formula & symmetry & system & method & remark & energy relative to the P3m1 order with 30% unlike pairs [meV/atom] \\
\hline
ordered WS0.75Se1.25 & P3m1, #156 & ordered P3m1 structure with 25% unlike-atom pairs & RPBE & doubtful: it includes the strain energy of another functional's geometry & 2.772 \\
ordered SnS1.4Se0.6 & P3m1, #156 & ordered P3m1 structure with 10% unlike-atom pairs & PBEsol0 & doubtful: it includes the strain energy of another functional's geometry & -1.330 \\